V3Mn2ReCo3Pt3 (space group P-1) by DFT (r2SCAN) (remark: doubtful) → volume 13.4 Å³/atom
Cu₃Ge (space group No. 194) by SevenNet-0 (machine-learned potential) → volume 12.8 Å³/atom
CoRu₈ (space group No. 12) by PET-OMat-S (machine-learned potential) → volume 13.5 Å³/atom
ScNiAl₄ (space group No. 11) by r²SCAN+rVV10 → volume 15.9 Å³/atom